Computed values

- Zn5S3Se2 [R3m], -1.2% uniaxial strain along [1-100]: LDA cell volume per atom 19.8 A^3/atom